According to r²SCAN+D3(BJ)-ATM, a neutral P vacancy defect (site 3 of 3) in monoclinic Al2Ga2P3As (Pm) (32-atom cell, from the pure elements) has a formation energy of 4.33 eV. According to DFT (LDA), a neutral Ag vacancy defect (site 2 of 2) in orthorhombic Ag2CaTeSe4 (Imma) (32-atom cell, from the pure elements) (remark: doubtful: it includes the strain energy of another functional's geometry) has a formation energy of 0.29 eV. According to SCAN+rVV10, neutral interstitial Kr in orthorhombic ZnBeTe2 (Pmc21) (32-atom cell, from the pure elements) (remark: doubtful: it includes the strain energy of another functional's geometry) has a formation energy of 3.77 eV. According to DFT (LDA), a neutral Ge vacancy defect (site 2 of 2) in tetragonal ScGe2TaO8 (I-4) (24-atom cell, from the pure elements) (remark: doubtful: it includes the strain energy of another functional's geometry) has a formation energy of 11.80 eV. According to DFT (r2SCAN), a neutral Ag-on-Pt antisite in Ba4PtAg2 (P-1) (35-atom cell, from the pure elements) has a formation energy of 1.70 eV. At the DFT (r2SCAN) level, a neutral Ga vacancy defect (site 1 of 2) in orthorhombic Ga3Ba2Si (Fmmm) (24-atom cell, from the pure elements) shows a formation energy of 2.02 eV. At the DFT (r2SCAN) level, a neutral La-on-Ga antisite in LaIr2Ga2 (I4/mmm) (25-atom cell, from the pure elements) shows a formation energy of 2.25 eV. According to PET-OMAD-S (machine-learned potential), a neutral Ru vacancy (site 2 of 2) in Ru (R-3m) (36-atom cell, from the pure elements) has a formation energy of 2.85 eV.